monoclinic ordered Zr0.75Ti0.25Si (Pm) was studied in PBEsol, where its ΔEf equals -0.96 eV per atom.
cubic AgLi3 (Fm-3m) was studied in r2SCAN+D4 (remark: doubtful), where its wavenumber of the lowest-lying optical phonon at the Brillouin zone centre (negative if imaginary) equals -80.46 cm⁻¹.